Calculated properties

[LDA] VWCr2 [Fm-3m]: density of states within about 0.2 eV of the Fermi level = 0.557 states/eV per atom, mean Fermi velocity = 5.342 10⁵ m/s, shear modulus (Hill average) = 116.8 GPa, Young's modulus (Hill average) = 308.6 GPa, elastic constant C11 = 520.1 GPa, elastic constant C12 = 170.4 GPa
[PBEsol] V2FePd5 [I4/mmm]: volume = 13.8 Å³ per atom
[optB86b-vdW] TaZr2 [I4/mmm]: density of states within about 0.2 eV of the Fermi level = 1.651 states/eV per atom
[HSE06] ZrPb2 [Cmcm]: volume = 25.1 Å³ per atom